First-principles data

CdAu4Hf in C2/m | PBEsol | average distance from the Cd site to its 10 nearest neighbors: 2.911 angstrom